{"compound": "NiCu3", "space_group": "#139", "system": "(100) surface plane, film thickness 3.6 Å", "method": "PET-OMat-S (machine-learned potential)", "surface energy [J/m²]": 1.80}
{"compound": "CaSnTeO6", "space_group": "#149", "system": "(11-20) surface plane, film thickness 7.9 Å", "method": "HSE06", "surface energy [J/m²]": 1.41}
{"compound": "NbIr8", "space_group": "I4/mmm", "system": "(100) surface, 8.2 Å film", "method": "LDA", "remark": "doubtful: it includes the strain energy of another functional's geometry", "surface energy [J/m²]": 4.03}
{"compound": "TaNiAl2", "space_group": "#123", "system": "(110) surface plane, film thickness 6.0 Å", "method": "HSE03+SOC", "remark": "doubtful: it includes the strain energy of another functional's geometry", "surface energy [J/m²]": 2.10}
{"compound": "SrTe", "space_group": "P63/mmc", "system": "(10-10) surface, 11.9 Å film", "method": "LDA", "remark": "doubtful: it includes the strain energy of another functional's geometry", "surface energy [J/m²]": 0.52}
{"compound": "La6PSb5", "space_group": "#12", "system": "(010) surface plane, film thickness 6.8 Å", "method": "HSE06", "remark": "doubtful: it includes the strain energy of another functional's geometry", "surface energy [J/m²]": 1.03}
{"compound": "BaPd2Ag4", "space_group": "#139", "system": "(100) surface plane, film thickness 10.5 Å", "method": "LDA", "remark": "doubtful: it includes the strain energy of another functional's geometry", "surface energy [J/m²]": 1.14}
{"compound": "ZnSiO3 (zinc metasilicate)", "space_group": "#160", "system": "(11-20) surface plane, film thickness 11.0 Å", "method": "r2SCAN", "surface energy [J/m²]": -0.05}
{"compound": "Nb5W4", "space_group": "#139", "system": "(110) surface plane, film thickness 13.7 Å", "method": "r²SCAN+SOC", "remark": "doubtful: it includes the strain energy of another functional's geometry", "surface energy [J/m²]": 2.69}
{"compound": "RbAg3Te2", "space_group": "#12", "system": "(110) surface plane, film thickness 4.3 Å", "method": "HSE06", "remark": "doubtful: it includes the strain energy of another functional's geometry", "surface energy [J/m²]": 0.22}
{"compound": "Pd5NiGeSi2", "space_group": "#38", "system": "(010) surface plane, film thickness 22.5 Å", "method": "PBEsol", "surface energy [J/m²]": 1.69}
{"compound": "Nb3Rh", "space_group": "#225", "system": "(110) surface plane, film thickness 9.0 Å", "method": "r²SCAN+SOC", "surface energy [J/m²]": 2.36}
{"compound": "Ba2AuCu", "space_group": "R3m", "system": "(11-20) surface, 11.4 Å film", "method": "r2SCAN", "surface energy [J/m²]": 0.53}
{"compound": "YbPdZn", "space_group": "#62", "system": "(001) surface plane, film thickness 3.9 Å", "method": "N12", "remark": "doubtful: it includes the strain energy of another functional's geometry", "surface energy [J/m²]": 1.08}
{"compound": "IrZn8", "space_group": "#139", "system": "(100) surface plane, film thickness 4.1 Å", "method": "r2SCAN", "surface energy [J/m²]": 1.03}
{"compound": "YCuSi", "space_group": "#194", "system": "(11-20) surface plane, film thickness 8.2 Å", "method": "r2SCAN", "surface energy [J/m²]": 1.70}
{"compound": "Co2Zn2Ga", "space_group": "#127", "system": "(100) surface plane, film thickness 8.8 Å", "method": "HSE06", "remark": "doubtful: it includes the strain energy of another functional's geometry", "surface energy [J/m²]": 0.42}
{"compound": "ScPtAgZn", "space_group": "F-43m", "system": "(110) surface, 11.3 Å film", "method": "HSE06", "remark": "doubtful: it includes the strain energy of another functional's geometry", "surface energy [J/m²]": 1.06}
{"compound": "Mg2CdHgTe4", "space_group": "#156", "system": "(11-20) surface plane, film thickness 9.2 Å", "method": "r2SCAN", "surface energy [J/m²]": 0.26}
{"compound": "La6GeSe5", "space_group": "#12", "system": "(010) surface plane, film thickness 12.8 Å", "method": "HISS", "remark": "doubtful: it includes the strain energy of another functional's geometry", "surface energy [J/m²]": 0.85}
{"compound": "Au2Cu3", "space_group": "#166", "system": "(0001) surface plane, film thickness 14.3 Å", "method": "PET-MAD-S 1.6 (machine-learned potential)", "surface energy [J/m²]": 1.26, "measured": "Cu0.6Au0.4 (alloy): mean surface energy 0.93 J/m² (1123 K)"}
{"compound": "MgCoGe", "space_group": "#129", "system": "(100) surface plane, film thickness 13.4 Å", "method": "HSE06", "remark": "doubtful: it includes the strain energy of another functional's geometry", "surface energy [J/m²]": 1.64}
{"compound": "tetragonal calcium chloride", "system": "(101) surface plane, film thickness 3.5 Å", "method": "HSEsol", "remark": "doubtful: it includes the strain energy of another functional's geometry", "surface energy [J/m²]": 0.35}
{"compound": "BaHgAsF", "space_group": "#129", "system": "(100) surface plane, film thickness 6.7 Å", "method": "PBEsol+D3(BJ)", "surface energy [J/m²]": 1.10}
{"compound": "ordered Ga0.2Al0.8N", "space_group": "#87", "system": "(110) surface plane, film thickness 18.3 Å", "method": "PBEsol", "surface energy [J/m²]": 2.31}
{"compound": "Ag8Zn2Ga", "space_group": "#12", "system": "(110) surface plane, film thickness 7.8 Å", "method": "HSEsol", "remark": "doubtful: it includes the strain energy of another functional's geometry", "surface energy [J/m²]": 1.15}
{"compound": "Co2Pt", "space_group": "I4/mmm", "system": "(110) surface, 5.6 Å film", "method": "MACE-MPA-0 (machine-learned potential)", "surface energy [J/m²]": 2.12}
{"compound": "Pd2Ag5", "space_group": "#15", "system": "(001) surface plane, film thickness 3.7 Å", "method": "r2SCAN", "surface energy [J/m²]": 1.34}
{"compound": "HfPd2In", "space_group": "#123", "system": "(110) surface plane, film thickness 7.1 Å", "method": "r²SCAN+SOC", "remark": "doubtful: it includes the strain energy of another functional's geometry", "surface energy [J/m²]": 1.20}
{"compound": "BaZrPd2Sb2", "space_group": "P-3m1", "system": "(11-20) surface, 6.8 Å film", "method": "HSE06", "remark": "doubtful: it includes the strain energy of another functional's geometry", "surface energy [J/m²]": 0.86}
{"compound": "Pd5Ag4", "space_group": "#139", "system": "(100) surface plane, film thickness 8.4 Å", "method": "PET-MAD-S 1.6 (machine-learned potential)", "surface energy [J/m²]": 1.53}
{"compound": "Nb5Pd4As4", "space_group": "#87", "system": "(110) surface plane, film thickness 7.4 Å", "method": "HSE06", "remark": "doubtful: it includes the strain energy of another functional's geometry", "surface energy [J/m²]": 1.36}